tetragonal NiIr(110) slab in P4/mmm, No. 123, 3.8 Å thick by GGA-PBE -> density of states within about 0.2 eV of the Fermi level 1.797 states/eV per atom
trigonal hafnium ditelluride in P-3m1, No. 164 by DFT-LDA -> density of states within about 0.2 eV of the Fermi level 0.309 states/eV per atom, mean Fermi velocity 5.223 10⁵ m/s
trigonal zinc silicon phosphide(11-20) slab in P3m1, No. 156, 5.6 Å thick by GGA-PBEsol (remark: doubtful) -> density of states within about 0.2 eV of the Fermi level 0.293 states/eV per atom
orthorhombic ordered Hf0.5Ti0.5Ge(010) slab in Amm2, No. 38, 5.7 Å thick by DFT-LDA -> density of states within about 0.2 eV of the Fermi level 0.875 states/eV per atom
L12 YIn3(111) slab, 5.3 Å thick by rVV10 -> density of states within about 0.2 eV of the Fermi level 0.818 states/eV per atom
CrB-type calcium monosilicide by revPBE+D3(BJ) -> density of states within about 0.2 eV of the Fermi level 0.415 states/eV per atom, mean Fermi velocity 3.938 10⁵ m/s
PdSbTe in P213, (001) surface, 10.0 Å film by DFT-LDA -> density of states within about 0.2 eV of the Fermi level 0.428 states/eV per atom
cubic V2WTi in Fm-3m, No. 225 by GGA-PBEsol -> density of states within about 0.2 eV of the Fermi level 1.679 states/eV per atom, mean Fermi velocity 3.776 10⁵ m/s
PdSi in P4/nmm by GGA-PBE -> density of states within about 0.2 eV of the Fermi level 0.253 states/eV per atom, mean Fermi velocity 7.057 10⁵ m/s
FeSi-type AuBe(001) slab, 7.0 Å thick by RPBE -> density of states within about 0.2 eV of the Fermi level 0.249 states/eV per atom
tetragonal CeCu2SiGe in I4mm, No. 107 by GGA-PBEsol (remark: doubtful) -> density of states within about 0.2 eV of the Fermi level 1.162 states/eV per atom, spin polarisation near the Fermi level 64.11 %
tetragonal NiCuAl2(110) slab in P4/mmm, No. 123, 6.1 Å thick by GGA-PBEsol -> density of states within about 0.2 eV of the Fermi level 0.411 states/eV per atom
trigonal Cu2Al3 in P-3m1, No. 164 by r2SCAN meta-GGA (remark: doubtful: the k-mesh, or the interpolation on it, may be too coarse) -> density of states within about 0.2 eV of the Fermi level 0.236 states/eV per atom
marcasite-type chromium diantimonide(001) slab, 7.8 Å thick by GGA-PBE (remark: not the ground state) -> density of states within about 0.2 eV of the Fermi level 0.538 states/eV per atom, spin polarisation near the Fermi level 44.74 %, largest spin moment on one atom 4.103 μB
rhombohedral TiTaC2(11-20) slab in R-3m, No. 166, 6.2 Å thick by GGA-PBE -> density of states within about 0.2 eV of the Fermi level 0.593 states/eV per atom
SrCu2Sb2 in P4/nmm by r2SCAN meta-GGA -> density of states within about 0.2 eV of the Fermi level 0.308 states/eV per atom
TiFe, (110)-oriented film, ca. 12 Å thick, outermost iron exchanged for zinc by GGA-PBEsol -> density of states within about 0.2 eV of the Fermi level 0.771 states/eV per atom
monoclinic AlBAs2(110) slab in C2/m, No. 12, 10.5 Å thick by GGA-PBE -> density of states within about 0.2 eV of the Fermi level 0.327 states/eV per atom
rhombohedral Ti2CN(11-20) slab in R-3m, No. 166, 6.0 Å thick by r2SCAN meta-GGA -> density of states within about 0.2 eV of the Fermi level 0.564 states/eV per atom
In, (100) film, about 8 Å thick by DFT-LDA (remark: doubtful) -> density of states within about 0.2 eV of the Fermi level 0.374 states/eV per atom
monoclinic nickel trialuminide(010) slab in C2/m, No. 12, 5.6 Å thick by r2SCAN meta-GGA (remark: doubtful: the average over energy may be far from the value at the Fermi level itself, and can even change the other way) -> density of states within about 0.2 eV of the Fermi level 0.526 states/eV per atom
tetragonal ScAu2(100) slab in I4/mmm, No. 139, 7.0 Å thick by r2SCAN meta-GGA -> density of states within about 0.2 eV of the Fermi level 0.478 states/eV per atom
orthorhombic TiNbO4(100) slab in Cmmm, No. 65, 6.6 Å thick by r2SCAN meta-GGA -> density of states within about 0.2 eV of the Fermi level 0.406 states/eV per atom
rhombohedral ReSTe in R3m, No. 160 by PBE+D3(BJ) -> density of states within about 0.2 eV of the Fermi level 0.751 states/eV per atom, mean Fermi velocity 3.196 10⁵ m/s
Ag2In in R3m, (11-20) surface, 6.1 Å film by r2SCAN meta-GGA (remark: doubtful) -> density of states within about 0.2 eV of the Fermi level 0.392 states/eV per atom
rock-salt InN in Fm-3m, (001) surface, 9.3 Å film by optB88-vdW -> density of states within about 0.2 eV of the Fermi level 0.270 states/eV per atom
hexagonal antiperovskite NaBa3N by r2SCAN+D3(BJ) -> density of states within about 0.2 eV of the Fermi level 0.656 states/eV per atom
CaLaCu4Ge4 in C2/m, (010) surface, 8.4 Å film by GGA-PBE -> density of states within about 0.2 eV of the Fermi level 0.437 states/eV per atom
rock-salt ZrC in Fm-3m, (001) surface, 9.3 Å film by rVV10 -> density of states within about 0.2 eV of the Fermi level 0.154 states/eV per atom
4H-gold(0001) slab, 11.9 Å thick by GGA-PBE -> density of states within about 0.2 eV of the Fermi level 0.322 states/eV per atom
orthorhombic ordered RuP0.5As0.5 in Pmc21, No. 26 by GGA-PBE -> density of states within about 0.2 eV of the Fermi level 0.543 states/eV per atom
hexagonal close-packed lutetium(0001) slab, 13.4 Å thick by r2SCAN+SOC -> density of states within about 0.2 eV of the Fermi level 2.118 states/eV per atom